1. NiCuAl3 in P3m1: PBEsol near-Fermi-level density of states (DOS, window half-width ≈ 0.2 eV) 0.198 states/eV per atom, GH 87.68 GPa, E_VRH 214.8 GPa, C11 238.2 GPa, C12 81.60 GPa, C13 59.50 GPa
2. alpha-diplatinum silicide: PBEsol near-Fermi-level density of states (DOS, window half-width ≈ 0.2 eV) 0.248 states/eV per atom, mean carrier speed at the Fermi energy 10.52 10⁵ m/s, polarization-averaged intraband plasma energy 7.263 eV, ab-plane unscreened plasma frequency 6.079 eV, ωp ∥ c 9.185 eV, product of resistivity and electron mean free path, averaged over directions 10.75 10⁻¹⁶ Ω m²
3. Ta₂NbN₃ in P6̄2m: PBE near-Fermi-level density of states (DOS, window half-width ≈ 0.2 eV) 0.129 states/eV per atom
4. TaWMo₂ in Fm3̄m: LDA near-Fermi-level density of states (DOS, window half-width ≈ 0.2 eV) 0.463 states/eV per atom, mean carrier speed at the Fermi energy 7.388 10⁵ m/s
5. W2Ag in I4/mmm: PBE near-Fermi-level density of states (DOS, window half-width ≈ 0.2 eV) 0.621 states/eV per atom
6. Ge₂O in P3̄m1: PBEsol near-Fermi-level density of states (DOS, window half-width ≈ 0.2 eV) 0.360 states/eV per atom, mean carrier speed at the Fermi energy 9.741 10⁵ m/s, polarization-averaged intraband plasma energy 8.556 eV, ab-plane unscreened plasma frequency 9.212 eV, ωp ∥ c 7.066 eV, product of resistivity and electron mean free path, averaged over directions 7.435 10⁻¹⁶ Ω m²
7. CaC2-type yttrium dicarbide, +1.5% shear strain between [001] and [100]: LDA near-Fermi-level density of states (DOS, window half-width ≈ 0.2 eV) 0.245 states/eV per atom, mean carrier speed at the Fermi energy 9.761 10⁵ m/s, total energy per atom referenced to zero strain -0.013 meV per atom, shear stress 0.000 GPa
8. NiAs-type rhodium monotelluride: r2SCAN near-Fermi-level density of states (DOS, window half-width ≈ 0.2 eV) 0.588 states/eV per atom, mean carrier speed at the Fermi energy 5.586 10⁵ m/s
9. Ta3W3Al2 in R32: PBEsol near-Fermi-level density of states (DOS, window half-width ≈ 0.2 eV) 0.839 states/eV per atom, GH 101.7 GPa, E_VRH 265.1 GPa, C11 354.8 GPa, C12 145.8 GPa, C13 170.2 GPa
10. lanthanum aluminum germanide (LaAlGe) in I4₁md, at 1 GPa: PBE (remark: doubtful) near-Fermi-level density of states (DOS, window half-width ≈ 0.2 eV) 0.159 states/eV per atom
11. fcc iridium, at 4 GPa: PBE near-Fermi-level density of states (DOS, window half-width ≈ 0.2 eV) 0.954 states/eV per atom, mean carrier speed at the Fermi energy 7.661 10⁵ m/s
12. WSi in Pm3̄m: revPBE near-Fermi-level density of states (DOS, window half-width ≈ 0.2 eV) 1.116 states/eV per atom, mean carrier speed at the Fermi energy 4.546 10⁵ m/s
13. AlB2-type magnesium diboride in P6/mmm, at 10 GPa: WC near-Fermi-level density of states (DOS, window half-width ≈ 0.2 eV) 0.228 states/eV per atom, mean carrier speed at the Fermi energy 8.538 10⁵ m/s
14. PtCu₃ in Pm3̄m, at 12 GPa: PBE (remark: doubtful) near-Fermi-level density of states (DOS, window half-width ≈ 0.2 eV) 0.468 states/eV per atom, mean carrier speed at the Fermi energy 5.147 10⁵ m/s
15. α-ditantalum carbide in P3̄m1, -1.2% biaxial strain in the (0001) plane: r2SCAN near-Fermi-level density of states (DOS, window half-width ≈ 0.2 eV) 0.222 states/eV per atom, polarization-averaged intraband plasma energy 3.862 eV, ab-plane unscreened plasma frequency 3.729 eV, ωp ∥ c 4.115 eV, product of resistivity and electron mean free path, averaged over directions 22.24 10⁻¹⁶ Ω m², basal-plane ρλ 23.53 10⁻¹⁶ Ω m²
16. LaNi2B2C in I4/mmm: r2SCAN near-Fermi-level density of states (DOS, window half-width ≈ 0.2 eV) 0.355 states/eV per atom